Calculated properties

Compound, Symmetry, Functional, Result
Rb4Mg3H10, "Cmce, no. 64", r2SCAN, rms displacement along one axis at 0 K (Rb) 0.054 Å; rms displacement along one axis at 0 K (Mg) 0.061 Å; rms displacement along one axis at 0 K (H) 0.154 Å
lead zirconium oxide, "P2_1/c, no. 14", r2SCAN, rms displacement along one axis at 0 K (Pb) 0.035 Å; rms displacement along one axis at 0 K (Zr) 0.034 Å; rms displacement along one axis at 0 K (O) 0.060 Å